Simulation summary

huntite-type Sc<sub>3</sub>YB<sub>4</sub>O<sub>12</sub> was studied in HSE06, where its calculated smallest direct gap equals 6.909 eV.
Within MACE-MPA-0 (machine-learned potential), Sn3Zr3P5N3 (P-6) is found to have a lowest optical phonon at the zone centre (negative if imaginary) of -106.9 cm⁻¹.
Within MS2, AlCuAgRh (F-43m, No. 216) is found to have a formation energy of -0.22 eV/atom.
Within PBE, CdMgSTe (R3m, No. 160) (-1% biaxial strain in the (11-20) plane) (remark: doubtful) is found to have a static dielectric constant of 9.6.
Within HSE06@PBE, Ga6P5As (P3m1) is found to have a calculated band gap of 1.68 eV.
Mo<sub>3</sub>WTe<sub>8</sub> (P-6m2, No. 187) (-1.2% biaxial strain in the (0001) plane) was studied in rev-vdW-DF2, where its energy relative to the unstrained cell equals 3.665 meV/atom and its mean in-plane stress, positive in tension equals -1.897 GPa.
Ge<sub>3</sub>Si<sub>3</sub>N<sub>8</sub> (Pm, No. 6) (+1.2% biaxial strain in the (100) plane) was studied in PBE, where its lattice constant a equals 7.873 Å, its lattice constant b equals 3.062 Å, its lattice constant c equals 7.999 Å, its density equals 4.122 g/cm³, its mean distance to the nearest neighbour equals 1.785 Å and its shortest distance from Si to its first shell of neighbours equals 1.747 Å.
Within PBEsol, ZrN (P6<sub>3</sub>/mmc, No. 194) (+3% biaxial strain in the (0001) plane) is found to have a density of states within about 0.2 eV of the Fermi level of 0.247 states/eV per atom, an energy relative to the unstrained cell of 37.40 meV/atom and a mean in-plane stress, positive in tension of 16.52 GPa.
Within PBE, AlGaN<sub>2</sub> (P3m1, No. 156) (+1.5% biaxial strain in the (11-20) plane) is found to have a volume of 11.4 Å³/atom.
half-Heusler BiPdY (F-43m, No. 216) was studied in r2SCAN, where its lowest optical phonon at the zone centre (negative if imaginary) equals 126.9 cm⁻¹.
Within WC, In2GaAlAs4 (Cm) (remark: doubtful: it includes the strain energy of another functional's geometry) is found to have a formation energy of -0.29 eV/atom.
Within PBE, GaInO<sub>3</sub> (R-3, No. 148) is found to have a mean electron effective mass of 0.17 m_e.